First-principles data

| formula | symmetry | case | functional | remark | result | experimental value |
|---|---|---|---|---|---|---|
| beta-Ge3N4 | P63/m, No. 176 | As_N center (site 2 of 2), 1 of 24 replaced | HSE06 hybrid DFT | doubtful | calculated widest gap in the density of states around EF 1.899 eV | - |
| Ba3SiO5 | I4/mcm, No. 140 | Au_Si center, 1 of 4 replaced | HISS | doubtful | calculated widest gap in the density of states around EF 2.103 eV | - |
| InGa4Te7 | Pmn21, No. 31 | Cd_Ga center (site 2 of 2), 1 of 8 replaced | HSE06 hybrid DFT | - | calculated widest gap in the density of states around EF 0.492 eV; calculated E_gap (HOMO-LUMO) 0.442 eV; net spin magnetization integrated over the cell 1 μ_B; largest single-site spin moment (m_max) 0.242 μ_B | - |
| SrLa2SnO6 | R3 | Ce substituting for La (site 2 of 2), 1 in 8 | r2SCAN meta-GGA | - | calculated widest gap in the density of states around EF 3.078 eV; calculated E_gap (HOMO-LUMO) 1.030 eV | - |
| Bi2Sb4SeTe8 | P3m1 | - | r2SCAN+D3(BJ) | - | calculated widest gap in the density of states around EF 0.316 eV; calculated E_gap (HOMO-LUMO) 0.316 eV | - |
| GaVO4 | Cmcm, No. 63 | Nb_V center, 1 of 6 replaced | DFT (PBEsol) | - | calculated widest gap in the density of states around EF 3.166 eV; calculated E_gap (HOMO-LUMO) 3.166 eV | - |
| Ba3MoO6 | C2/m, No. 12 | Lu_Ba center (6-fold site), 1 of 12 replaced | HSE06 hybrid DFT | - | calculated widest gap in the density of states around EF 2.553 eV; calculated E_gap (HOMO-LUMO) 0.026 eV; net spin magnetization integrated over the cell 1 μ_B; largest single-site spin moment (m_max) 0.309 μ_B | - |
| K2Li2ZrTe4 | C222, No. 21 | Nb_Zr center, 1 of 4 replaced | HISS | doubtful | calculated widest gap in the density of states around EF 1.758 eV | - |
| Pb2Sn2SeTe3 | R3m, No. 160 | Sb_Te center (next to 6 Sn), x_Sb = 8.33% | TASK | - | calculated widest gap in the density of states around EF 0.639 eV; calculated E_gap (HOMO-LUMO) 0.000 eV | - |
| HfZrS2Se2 | P2/m, No. 10 | - | r2SCAN0 | - | calculated widest gap in the density of states around EF 2.080 eV; calculated E_gap (HOMO-LUMO) 2.080 eV | - |
| Cd3Zn3S2Se4 | Pm, No. 6 | Te_S center (next to 2 Cd and 2 Zn), 1 of 4 replaced | HSE06 hybrid DFT | - | calculated widest gap in the density of states around EF 1.657 eV; calculated E_gap (HOMO-LUMO) 1.657 eV | - |
| AgAlSnSe4 | Imma | neutral Sn vacancy, 28-atom cell | HSE06 hybrid DFT | - | calculated widest gap in the density of states around EF 0.378 eV; calculated E_gap (HOMO-LUMO) 0.000 eV | undoped AgAlSnSe4 (tetragonal): band gap = 1.85 eV |